DFT results

formula & system & theory & remark & lower bound on the magnitude of the unstable-mode frequency at the transition state [cm⁻¹] \\
\hline
fully dehydroxylated α-quartz SiO$_{2}$(0001) surface terminated by siloxane bridges & reaction ZrCl4 → ZrCl3* + Cl* (dissociative adsorption), 1.44 nm² supercell & r²SCAN+rVV10 & so low a frequency is only rough & 62 \\